aqueous-phase Si–N bond scission by F⁻/NH4⁺ in the SiN_x model cluster Si(NH2)F2-N(SiH3)2, associative reaction path, 1 M etchant as a preformed complex, 3 added explicit waters by r2SCAN-D4/SMD//B3LYP-D4 (remark: this method missed its lab check; the vibrations don't confirm a saddle) => first transition-state free energy referenced to the reactants at infinite separation (silicon–fluorine bond formation, 25 °C) 28.5 kJ mol⁻¹
added fluorine atom in amorphous Ti42C17N41, average over simulation cells by r2SCAN (remark: not checked against measurements; a cell of the glass isn't fully settled; the settled glass's own saddles weren't calculated, which makes the barrier unsure; a learned potential made the glass) => ZPE correction to the permeation activation energy, relative to gaseous F2 0.02 eV
indium zinc oxide (amorphous, 1 In per 1 Zn), Zn atom (bonded to 4 O; to 5 O without the defect; 2.54 Å from the defect) at an O vacancy (charge +2; the missing O was bonded to 2 In and 2 Zn; nearest metals Zn at 2.1 Å, In at 2.3 Å, Zn at 2.5 Å, In at 3.0 Å and In at 3.6 Å) by r2SCAN (remark: not checked against measurements; a learned potential made the glass; includes a lasting rearrangement of the glass; without the cell's charged background, about 0.2 eV higher per unit of positive charge; with the core hole its sign may differ) => Zn 1s BE shift (initial state only) vs. mean Zn BE of the defect-free film 0.36 eV, initial-state ΔBE(Zn 1s) vs. the same atom without the defect 0.20 eV
amorphous In-Ga oxide (In:Ga = 2:1), hydroxyl's O at interstitial H (charge -1; with two electrons trapped on metals) by HSE06 ΔSCF on r2SCAN geometries (remark: a learned potential made the glass; most sites may ionize in a larger cell; some sites aren't minima in HSE06; some sites include a lasting rearrangement of the glass; most sites are probably less stable than at charge +1) => 1σ width of the O 1s core-level shift (CLS) distribution for 33 sites 0.51 eV